First-principles data

## V_O near the a-Al₂O₃/a-SiO₂ interface, interface 1, depth 5.9 Å into a-SiO₂, 2 silicon neighbors
HSE06 hybrid DFT results
remark: one site in one model; not converged with the cell's size; this method missed its lab check
disproportionation energy U_eff for 2 D^q → D^(q+1) + D^(q−1), q = +1: 0.09 eV
disproportionation energy U_eff for 2 D^q → D^(q+1) + D^(q−1), q = 0: 3.07 eV
disproportionation energy U_eff for 2 D^q → D^(q+1) + D^(q−1), q = -1: 0.56 eV

## an O vacancy near the interface of SiO2 on Si3N4, 2.6 Å into the amorphous SiO2 from interface 2, at a site bonded to 2 Si
TASK results
remark: one site in one model; not converged with the cell's size; the same calculation in HSE06 missed its lab check
disproportionation energy U_eff for 2 D^q → D^(q+1) + D^(q−1), q = +1: -1.09 eV

## interstitial C near the interface of SiO2 on the polar faces of 4H-SiC, 1.0 Å into the amorphous SiO2 from interface 1, the Si face, (0001), of 4H-SiC against SiO2, bonded to 1 H + 1 O + 1 Si at charge +2, bonded to 1 O + 3 Si at charge -2
TASK results
remark: one site in one model; the defect moves or rebonds away from this site; the same calculation in HSE06 missed its lab check
disproportionation energy U_eff for 2 D^q → D^(q+1) + D^(q−1), q = +1: -0.73 eV

## an O vacancy near the interface of orthorhombic Hf0.5Zr0.5O2(100) on amorphous SiO2, 0.7 Å into the orthorhombic Hf0.5Zr0.5O2 from interface 1, at a site bonded to 1 Hf + 1 Zr
HISS results
remark: one site in one model; the same calculation in HSE06 missed its lab check
disproportionation energy U_eff for 2 D^q → D^(q+1) + D^(q−1), q = +1: 0.54 eV

## interstitial oxygen in low-density amorphous InGaZnO₄ (5.53 g/cm³), O_a–O_b peroxo species when q = 0, r(O_a–In) = 2.29, 2.29 Å, r(O_b–In) = 2.12, 2.22, 2.31 Å
HSE06 (relaxed in HSE06) results
remark: a learned potential made the glass; not checked against measurements, and a related check on crystals missed; one site in one model
U_eff: -0.35 eV

## self-trapped-hole peroxide state (q = +2) in amorphous Ga₂O₃, on atoms within a few Å of an O site at the VBM, initial O–Ga bond lengths 1.87, 1.98 and 2.07 Å
HSE06 hybrid DFT results
remark: a learned potential made the glass; not checked against measurements, and a related check on crystals missed; a single hole may be bound too weakly; one site in one model
U_eff: -0.43 eV

## interstitial O₂ molecule in amorphous In-Ga-Zn oxide (In:Ga:Zn = 5:1:6), at a site beside a void where it rests at charge 0 as a triplet O2 molecule, with O bonded to Zn at 2.33 Å, and O bonded to In at 2.56 Å
r2SCAN meta-GGA results
remark: a learned potential made the glass; not checked against measurements, and a related check on crystals missed; one site in one model; includes a lasting rearrangement of the glass
U_eff: 0.42 eV

## self-trapped holes (a peroxide at charge +2) in amorphous In-Zn oxide (In:Zn = 2:1), on atoms within a few Å of an O site at the top of the valence band, originally bonded to Zn at 1.90 Å, Zn at 2.06 Å, In at 2.19 Å, In at 2.34 Å
HSE06 hybrid DFT results
remark: a learned potential made the glass; not checked against measurements, and a related check on crystals missed; a single hole may be bound too weakly; one site in one model
U_eff: -1.04 eV